First-principles data

Compound  Symmetry  Method  Magnetic moment [μB per atom]  measured
BaMgVF7  P2_1/c  r2SCAN+U  0.20  -
CrPdPt4  Pmmm  r²SCAN  0.00  -
Zn3MnO4  I-42m  r2SCAN+U  0.00  -
TlBaUSe4  I4mm  r2SCAN+rVV10  0.00  -
TiAu8Al2  C2/m  r²SCAN  0.00  -
Zr2Au3  I4/mmm  r²SCAN  0.00  -
La2Fe2Al  Cmmm  r²SCAN  0.00  -
Cu3(PO4)2  P2_1/c  r²SCAN  0.00  -
Li2NpO3  Cmmm  r2SCAN+U  0.00  -
LiFeCr4O8  F-43m  r2SCAN+U  0.07  Li0.5Fe0.5Cr2O4 (alloy, spinel, F-43m): saturation moment per atom = 0.0143 μB
MgCo5Al4  P4/mmm  r²SCAN  0.00  -
KTl2OsCl8  P2/m  r2SCAN+rVV10  0.00  -